Simulation summary

compound	symmetry	case	theory	remark	result
amorphous Ga-Zn oxide (Ga:Zn = 5:1)	-	Ga atom (neighbours O at 1.80, 1.83, 1.85 and 1.86 Å; nearest metal Ga at 3.12 Å; 4.22 Å from the defect) at an O vacancy holding one H (charge 0; as H on metal; the missing O was bonded to 3 Ga and 1 Zn; nearest metals Ga at 1.6 Å, Ga at 1.9 Å, Ga at 2.0 Å, Zn at 2.6 Å and Ga at 3.5 Å)	LAK on r2SCAN geometries	a learned potential made the glass; this form is never the stable one in HSE06	s-orbital spin population in the atom's PAW sphere 0.005 electrons; np↑ − np↓ within the atomic PAW sphere 0.004 electrons; d component of the site-projected spin magnetisation (PAW sphere) 0.001 electrons
surface reaction SiH2F2_ads → SiHF2_ads + H_ads on single-crystal Ir(100)	-	-	harmonic transition-state theory on RPBE//rev-vdW-DF2	it probably has a faster way to split; no saddle, as the path falls straight to the products; a reactant or product has no intact minimum	log10 of the reverse reaction rate per site in s⁻¹ at unit coverages and 300 °C 0.3
amorphous Ga-Zn oxide (Ga:Zn = 1:1)	-	O atom (neighbours Ga at 1.87 Å (which has 4 O), Ga at 1.89 Å (4 O), Ga at 1.91 Å (3 O); 2.98 Å from the defect) at an O vacancy (charge 0; the missing O was bonded to 1 Ga and 2 Zn; nearest metals Ga at 1.4 Å, Zn at 1.5 Å, Zn at 1.8 Å, Ga at 3.3 Å and Ga at 3.4 Å), 1 eV broadening, energy scale calibrated to ZnO's measured peak	r2SCAN with half a core hole	such values missed their lab check; a learned potential made the glass	X-ray absorption onset E_onset at the O K edge (0.25 Mb criterion) 532.49 eV; intensity-weighted mean energy of the O K-edge absorption (528–548 eV) 539.15 eV; energy of the absorption maximum in the single-peaked O K-edge spectrum 537.9 eV
hexagonal lanthanum(III) oxide	P-3m1, No. 164	substitutional carbon impurity at the oxygen site, overall spin moment 2 μB when the defect charge is +2, 1 μB when it is +1	DFT-r2SCAN	one charge is never the lowest (negative U); the host also self-traps holes; such values missed their lab check	FWHM at 0 K of the luminescence from hole capture by a centre of charge +1 0.44 eV
bixbyite indium sesquioxide	Ia-3, No. 206	substitutional gallium impurity at the indium site next to a substitutional zirconium impurity at the indium site, q = +1, In sites with In–O = 2.18 Å (×6) and In–O = 2.13–2.23 Å (×6), respectively	DFT-r2SCAN	such values missed their lab check	oxygen 1s initial-state core-level shift (CLS) in binding energy with respect to the pristine crystal, for the one atom with the lower value among 2 inequivalent types 3.0 Å from the center of the defect 0.27 eV; initial-state O 1s core-level shift (CLS, binding-energy scale) from pristine bulk for one atom in the shell 3.0 Å from the defect center, higher in value of the shell's 2 site classes 0.38 eV; O 1s EB(defective) − EB(pristine) in the initial-state picture for an atom 3.6 Å from the defect centre 0.40 eV; oxygen 1s initial-state core-level shift (CLS) in binding energy with respect to the pristine crystal, for the one atom with the lower value among 2 inequivalent types 3.7 Å from the center of the defect 0.39 eV; initial-state O 1s core-level shift (CLS, binding-energy scale) from pristine bulk for one atom in the shell 3.7 Å from the defect center, higher in value of the shell's 2 site classes 0.48 eV; O 1s EB(defective) − EB(pristine) in the initial-state picture for an atom 3.8 Å from the defect centre 0.21 eV
alpha-Al2O3	R-3c	C on O's site next to C on O's site, charge +1, spin 1/2, about C1 symmetry, nucleus: Al with 3 O at 1.74 to 1.80 Å and 2 C at 2.02 to 2.06 Å, 2.02 Å from the atom with the most spin	DFT-HSE06	-	²⁷Al nuclear quadrupole coupling constant (NQCC) -9.83 MHz; EFG asymmetry (Vxx − Vyy)/Vzz 0.25; site spin magnetisation (Voronoi-cell integration) 0.015 electrons; s-orbital spin population in the atom's PAW sphere 0.002 electrons; Np↑ − Np↓ in the atom's PAW sphere 0.003 electrons; Nd↑ − Nd↓ in the atom's PAW sphere 0.002 electrons
MoO2Br2* + B* → MoO2Br* + BBr* on Mo(110) predosed to 23.2 B per nm²	-	cell cross-section 1.12 nm^2	rev-vdW-DF2	this method missed its lab check on clean surfaces' barriers; a ligand has nearly left the adsorbed molecule	activation barrier from reactants adsorbed at infinite separation 0.78 eV
β-Si3N4(0001) (NH2: 6.0/nm², NH: 6.0/nm²)	-	reaction N-H* + N-Ta(NH2)4* → (N)2Ta(NH2)3* + NH3 (condensation; following N-H* + TaCl5 → N-TaCl4* + HCl and then N-TaCl4* + NH3 → N-TaCl3(NH2)* + HCl and then N-TaCl3(NH2)* + NH3 → N-TaCl2(NH2)2* + HCl and then N-TaCl2(NH2)2* + NH3 → N-TaCl(NH2)3* + HCl and then N-TaCl(NH2)3* + NH3 → N-Ta(NH2)4* + HCl; the grafted Ta is bonded to one NH of the surface), slab area 1.50 nm² per cell	r2SCAN+rVV10	not checked against measurements; may be largely strain	Ea 1.08 eV; backward activation energy from the adsorbed product complex 0.57 eV
clean rutile SnO2 (110) surface	-	ordered monolayer of the carboxylic acid C13H23F3O2 (R-COOH → RCOO* + H*, R = 12,12,12-trifluorododecyl, H* on a surface anion), 4.66 molecules/nm², 2 per cell	rev-vdW-DF2	this kind of calculation missed its lab check; sensitive to the slab's thickness; such tilts were far too large; not every molecule is bonded to the surface; protons moved, so the layer isn't quite the equation's product	tail tilt ⟨θ⟩ from the surface normal 37 °
the reaction SiH4* → SiH3* + H* on Si-terminated tetragonal MoSi2(112) precovered with 16.9 F per nm²	-	1.24 nm² cell	rev-vdW-DF2	this method missed its lab check on clean surfaces' barriers; the surface itself rearranges; the layer has a lower arrangement that the search missed; the layer rearranges into a higher form than its reference, and a lower one may exist; may include a further rebuilding of the surface	forward activation barrier from the adsorbed reactant 1.69 eV
CoSi2	Fm-3m	Rh migration by the vacancy mechanism, on Co's site, paired with a vacancy of Co	optB86b-vdW on r2SCAN geometries	not checked against measurements; an upper bound; activation energies built on it missed their lab check	Em (3D) 2.28 eV; maximum saddle-point energy of the dopant-moving jumps, with the lowest dopant–vacancy pair as zero 1.53 eV
reaction CO* → C* + O* on Si-terminated ZrSi2(021) (axes c < a < b)	-	-	optB88-vdW//rev-vdW-DF2	not checked against measurements	energy of reaction with all species adsorbed separately -1.86 eV
AlSb	F-43m	interstitial Fe, charge +1, 3 unpaired electrons, no free-carrier scattering, 1e20 defects/cm³	r2SCAN + T-matrix and Boltzmann transport	this method missed its lab check on dopants that give free carriers; the defect's scattering is probably a little low; leaves out scattering by the defect's spin or reorientation	suppression of the phonon thermal conductivity at 300 K 50 %; excess thermal resistivity at 300 K 16 m K/kW
bare zinc-blende ZnS(110)	-	etch step SF4(g) → F (on 1 Zn) + SF3 (on 1 S and 1 Zn) (SF4 breaking its S-F bond), 1.22 nm² cell	RPBE//r2SCAN+rVV10	not checked against measurements	barrier height measured from the adsorbed state 1.31 eV; transition-state energy relative to the separated reactants 1.37 eV; energy barrier for the back reaction 0.71 eV; overall activation barrier (maximum energy increase from any state to a subsequent one) 1.37 eV
Si(110), with one H on each top Si atom	-	etch step H2O2(g) → H2O (near the surface, with no covalent bond to it) + O (on the site's own Si and its neighbour Si), with the surface's Si-Si (the named bond) parted (the first reaction of H2O2 near the Si-Si chain bond of (*Si)(*SiH)2SiH), 1.25 nm² cell	r2SCAN+rVV10	not checked against measurements	adsorption energy E_ads before reaction (negative = exothermic) -0.20 eV; reaction energy from separated reactants to product -4.82 eV
single Fe adatom on monolayer MoTe2	-	no reaction with the surface	DFT-PBEsol	the same calculation in r2SCAN+rVV10 missed its lab check; an atom lies within the surface	adatom adsorption energy vs. free atom, sign chosen so that positive means bound 4.31 eV
amorphous ternary oxide containing indium and gallium in a mole ratio of 3 to 1	-	In atom (bonded to 6 O at 2.09 to 2.31 Å), defect-free, melt-quenched sample 7	DFT-r2SCAN	such values missed their lab check, which had only other elements; a learned potential made the glass	¹¹⁵In quadrupolar coupling constant C_Q -222 MHz; electric-field-gradient (EFG) asymmetry η 0.42
the reaction CH3CH(CH3)OH* → CH3CH(CH2)OH* + H* on Ru(0001) precovered with 1.9 chd per nm²	-	1.59 nm² cell, chd: 1,3-cyclohexadiene	harmonic transition-state theory on RPBE//rev-vdW-DF2	may be too fast, as any rise to the separated fragments isn't counted; the reactant is unbound in this method, so this means little	log10 of the forward rate constant in s⁻¹ at 200 °C 2.1; log10 of the forward rate constant in s⁻¹ at 300 °C 3.9; log10 of the forward rate constant in s⁻¹ at 400 °C 5.1
interstitial B at the Al-terminated θ-CuAl2(001)/Ta-terminated WC-type TaN(0001) coincidence interface	-	preferred interstitial site, one solute in every 1.08 nm², 3:15 surface cells coincident, 15° twist, TaN lattice strained by 0.1% and -3.7%	DFT-r2SCAN	not checked against measurements; an idealized interface, with no sites tried inside the TaN	energy of the segregated solute minus that of the solute at an interstitial site in bulk CuAl2 -0.61 eV
pristine cobalt (0001) substrate	-	B atom (in B2H5; bonded to 4 H and B) of the adsorbed product of the step B2H6 → H* + B2H5* (B2H6 dissociates at its B-H bond), adsorbed at an areal density of 1.19/nm²	r2SCAN on r2SCAN+rVV10 geometries	the product may have lower forms	Bader effective charge of boron in the ground state 1.77 e; net Bader charge of the core-ionized boron atom, core-hole charge included -0.27 e; extra electrons in the adsorbate's Bader volumes with the core hole relative to the ground state (overestimate of charge transfer) 0.79
amorphous SiO2 with a surface OH density of 4.1 nm⁻²	-	reaction O-H* + O-SiHMe(OEt)* → (O)2SiHMe* + EtOH (later ligand exchange; following O-H* + SiHMe(OEt)2 → O-SiHMe(OEt)* + EtOH; the grafted Si is bonded to one O of the surface), slab area 1.45 nm² per cell	rev-vdW-DF2//r2SCAN+rVV10	not checked against measurements; one patch of a glass that a learned potential made; the reference surface relaxed to a lower form	ΔE_rxn (to separated products) 0.85 eV; reaction energy excluding product desorption 0.46 eV; desorption energy of the gaseous byproduct 0.39 eV
O vacancy with added S near the amorphous SiO2/amorphous InGaZnO4 interface	-	3.3 Å from interface 1 on the amorphous InGaZnO4 side	DFT-r2SCAN	one site in one model; includes a wider rearrangement of the stack; not checked against measurements	dissociation energy for release of a free S atom, defect charge q = +1 in both initial and final states 2.76 eV; dissociation energy for release of a free S atom, defect charge q = 0 in both initial and final states 3.44 eV
wurtzite ZnO	P63mc	Cu on Zn's site next to a vacancy of O, charge 0, spin 1/2, about Cs symmetry, nucleus: Zn with 4 O at 1.96 to 2.00 Å, 3.19 Å from the atom with the most spin	PBEsol on HSE06 geometries	this charge is never the stable one; not a gapped ground state in this method; the isotropic part lacks core polarization	isotropic hyperfine coupling constant of ⁶⁷Zn -1.08 MHz; axial component (A∥ − A_iso)/2 of the ⁶⁷Zn hyperfine tensor -0.59 MHz
an adatom of Ni on free-standing monolayer MoS2 (2H) under 2% biaxial compression	-	-	rev-vdW-DF2	such values missed their lab check	E(0/+) - E_VBM -0.24 eV; E_CBM - E(0/+) 2.05 eV; ε(+1/0) vs. vacuum -6.30 eV
the gas-phase ligand exchange SiH(N(CH3)2)3 + Zn(C2H5)2 → SiH(CH2CH3)(N(CH3)2)2 + Zn(N(CH3)2)(C2H5)	-	-	transition-state theory with Eckart tunneling on ωB97M-V//ωB97X-D3(BJ)	not checked against measurements	log10 of the bimolecular rate constant in cm³/(molecule·s) at 100 °C (high-pressure limit) -29.7; log10 of the bimolecular rate constant in cm³/(molecule·s) at 200 °C (high-pressure limit) -27.1; log10 of the bimolecular rate constant in cm³/(molecule·s) at 300 °C (high-pressure limit) -25.3; log10 of the bimolecular rate constant in cm³/(molecule·s) at 400 °C (high-pressure limit) -24.0
InAlP2 (P-4m2) with C on 12.5% of the Al sites (1.4×10²¹ cm⁻³)	-	ordered alloy, periodic array of neutral dopants, at the undoped r2SCAN lattice, site symmetry m, no spin-orbit coupling	TASK on r2SCAN geometries	not checked against measurements; another form is close in energy, and other methods may prefer it; one dopant per cell can't show mixed charge states	free carriers per dopant in the host bands 0.00
Ni(C2H4)Cl(ads) on Ni(111)	-	-	RPBE//rev-vdW-DF2	the same calculation in rev-vdW-DF2 missed its lab check	formation energy relative to Ni(s), CH4(g), HCl(g) and H2(g) 1.72 eV
Dy2O3 (dysprosium(III) oxide)	Ia-3, No. 206	substitutional niobium impurity at the dysprosium site, at the 8a Wyckoff position with 6 O nearest neighbours, average distance 2.28 Å	DD-RSH-CAM	-	ZPL energy for hole capture by the +1 charge state 4.42 eV; Franck–Condon relaxation energy on hole trapping by the +1 charge state 1.18 eV; average vibrational quantum for hole capture by a center of charge +1 73 meV; Huang–Rhys factor S (lower bound, hole capture, q = +1) 16.1; classical barrier ΔEb for non-radiative hole capture in the +1 charge state 2.23 eV; emission peak energy for radiative hole capture in charge state +1 3.24 eV
ScF3(100) at its fivefold site	-	reaction Sc(en)* + 3 F* → Sc vacancy + ScF3(en)(g) (en = ethylenediamine) at a top Sc atom (originally bonded to 5 F), 1.62 nm^2 surface supercell	ωB97M-V//r2SCAN+rVV10	not checked against measurements; includes a rearrangement of the surface; the vacancy's form may be peculiar to r2SCAN+rVV10	E_des of the etch product 5.84 eV
m-zirconium oxide	-	substitutional vanadium impurity at the zirconium site, charge -2, spin 3/2, about C1 symmetry, nucleus: Zr with 7 O at 2.03 to 2.28 Å, 3.14 Å from the atom with the most spin	DD-PBE0 on HSE06 geometries	not checked against measurements	⁹¹Zr quadrupole coupling constant CQ -24.4 MHz
magnesium aluminium oxide spinel	-	substitutional rhodium impurity at the magnesium site	r2SCAN with HSE06 band edges	such peaks were too low in GaN	photoluminescence peak energy for radiative recombination of a conduction-band electron with the defect in charge state +1 3.40 eV
amorphous indium gallium zinc oxide with an atomic ratio of In:Ga:Zn = 1:1:4	-	O atom (neighbours Zn at 1.96 Å (which has 4 O), In at 2.06 Å (3 O), In at 2.06 Å (4 O); 4.24 Å from the defect) at an O vacancy holding one H (charge 0; as H on metal; the missing O was bonded to 1 Ga and 2 Zn; nearest metals Ga at 1.9 Å, Zn at 2.0 Å, Zn at 2.3 Å, In at 2.8 Å and Zn at 3.5 Å)	LAK on r2SCAN geometries	not checked against measurements; a learned potential made the glass; it may ionize in a larger cell; this form is never the stable one in HSE06	¹⁷O Fermi contact term -66.0 MHz; smallest-magnitude principal value of the ¹⁷O hyperfine tensor -49.0 MHz; principal ¹⁷O HFCC (middle in magnitude) -49.0 MHz; ¹⁷O hyperfine principal value (largest in magnitude) -101 MHz